Simulation summary

KRbLaYTe2S2 (space group P2/m) by HISS (remark: doubtful: the cell and its end members may not have kept one structure) → ΔH_mix relative to KRbLaYTe4 (P2/m) and KRbLaYS4 (P2/m) 44.12 meV per atom